Simulation summary

Calculations on Hf2TaC3 (I4/mmm) with r²SCAN yield a room-temperature resistivity of 17 uOhm cm.
With GGA-PBEsol, we obtain for Mg6ZnSn (Amm2) (remark: doubtful: it relaxed to a cell whose proportions differ from the given one's by over 8%) a room-temperature resistivity of 15 uOhm cm.
With GGA-PBEsol, we obtain for Lu3Zr2N4 (P-3m1) (cell parameters taken from Y3Zr2N4) a room-temperature resistivity of 55 uOhm cm.
Calculations on PtSi2 (Cmce) (cell parameters taken from NiSi2) with r²SCAN yield a room-temperature resistivity of 20 uOhm cm.
Calculations on Mg3Rh2Au (Cmmm) with r²SCAN yield a room-temperature resistivity of 5 uOhm cm.
With GGA-PBEsol, we obtain for Sc2TeS (P63/mmc) ((0001) biaxial strain, ε = -2.4%) a room-temperature resistivity of 20 uOhm cm.
Calculations on LaScPS (R3m) with r²SCAN yield a room-temperature resistivity of 18 uOhm cm.
Calculations on Mo4Ag (I4/m) with GGA-PBEsol yield a room-temperature resistivity of 42 uOhm cm.
With r²SCAN, we obtain for AgCu2Pt (Ama2) a room-temperature resistivity of 4 uOhm cm.
With GGA-PBEsol, we obtain for HfNbGaC (P-3m1) a room-temperature resistivity of 35 uOhm cm.
Calculations on La2Sc2Sn2N (I4/mmm) with GGA-PBEsol (remark: doubtful) yield a room-temperature resistivity of 97 uOhm cm.
With GGA-PBEsol, we obtain for Y3Zr (Pmm2) a room-temperature resistivity of 85 uOhm cm.